{"formula": "AuNiTe", "sg": "F4̄3m", "xc": "WC", "N(E) within ~0.2 eV of EF [states/eV per atom]": 0.508, "Fermi velocity averaged over the Fermi surface [10⁵ m/s]": 6.288}
{"formula": "SrMg2Y", "sg": "P4/mmm", "xc": "vdW-DF3-opt2", "N(E) within ~0.2 eV of EF [states/eV per atom]": 1.066, "Fermi velocity averaged over the Fermi surface [10⁵ m/s]": 2.631, "G_Hill [GPa]": 15.87, "Young's modulus (Voigt–Reuss–Hill average) [GPa]": 40.39, "C11 [GPa]": 38.36, "C12 [GPa]": 26.56}
{"formula": "NiAuAgIn2", "sg": "P3m1", "xc": "MACE-MPA-0 (machine-learned potential)", "G_Hill [GPa]": 20.34, "Young's modulus (Voigt–Reuss–Hill average) [GPa]": 56.03, "C11 [GPa]": 105.1, "C12 [GPa]": 71.95, "C13 [GPa]": 49.30, "C33 [GPa]": 132.9}
{"formula": "KSe₈", "sg": "I4/mmm", "xc": "r2SCAN", "lowest q = 0 optical phonon frequency ν_opt (minus sign if imaginary) [1/cm]": -101.8}
{"formula": "CsKWO2F4", "sg": "Cm", "case": "+3% biaxial strain in the (001) plane, other dimensions held", "xc": "r2SCAN", "lowest q = 0 optical phonon frequency ν_opt (minus sign if imaginary) [1/cm]": 27.49, "mean high-frequency relative permittivity": 2.342, "isotropically averaged refractive index n(λ → ∞)": 1.530}
{"formula": "CaIn₂Se₄", "sg": "Fd3̄m", "xc": "r2SCAN+D3(BJ)-ATM", "calculated Eg (direct) [eV]": 1.521}
{"formula": "AlMo₅PtRu", "sg": "Pmm2", "xc": "PET-OMat-S (machine-learned potential)", "G_Hill [GPa]": 90.99, "Young's modulus (Voigt–Reuss–Hill average) [GPa]": 241.6, "Poisson's ratio νH in the Hill approximation": 0.328, "vL (polycrystal) [km/s]": 5.706, "transverse elastic wave velocity in the polycrystal [km/s]": 2.890, "Debye temperature (elastic) [K]": 388.5}
{"formula": "zinc indium selenide", "sg": "P4̄2m", "case": "(001) biaxial strain, ε = +1%", "xc": "HSE06", "remark": "without LO-TO splitting", "highest optical phonon frequency at Γ [1/cm]": 211}
{"formula": "ordered Cd₀.₂Mg₀.₄Zn₀.₄Se", "sg": "R3m", "xc": "SevenNet-l3i5 (machine-learned potential)", "G_Hill [GPa]": 17.12, "Young's modulus (Voigt–Reuss–Hill average) [GPa]": 45.83, "C11 [GPa]": 74.58, "C12 [GPa]": 35.35, "C13 [GPa]": 31.06, "C33 [GPa]": 82.36}
{"formula": "La2CCl2", "sg": "P-3m1", "xc": "rVV10", "bulk elastic modulus [GPa]": 37}
{"formula": "Cd₂GaLiS₄", "sg": "I4̄2m", "case": "(001) biaxial strain, ε = -1.5%", "xc": "r2SCAN", "atomic volume [Å³/atom]": 22.5}
{"formula": "arsenic monoxide", "sg": "P1̄", "xc": "r2SCAN+D3(BJ)", "N(E) within ~0.4 eV of EF [states/eV per atom]": 0.069, "maximum phonon frequency at Γ (simulation cell) [1/cm]": 608.6}